According to r²SCAN, RbNaZn2P2 (P-3m1) has an average volume per atom of 23 Å^3/atom.